Formula	Case	Method	Remark	Total electron-impact ionization cross section at 10 eV [Å²]	Total electron-impact ionization cross section at 12 eV [Å²]	Total electron-impact ionization cross section at 15 eV [Å²]	Total electron-impact ionization cross section at 20 eV [Å²]	Total electron-impact ionization cross section at 30 eV [Å²]	Total electron-impact ionization cross section at 50 eV [Å²]
gaseous Pt(CO)2(CNMe)	name: dicarbonyl(methyl isocyanide)platinum	binary-encounter-Bethe (BEB) theory on G0W0 levels//ωB97X-D3(BJ)	not checked against measurements	0.763	2.01	3.84	7.81	13.8	19.0
gaseous HfPh(OMe)3	name: trimethoxo(phenyl)hafnium	binary-encounter-Bethe (BEB) theory on G0W0 levels//ωB97X-D3(BJ)	not checked against measurements	0.610	2.31	5.90	13.2	23.6	32.1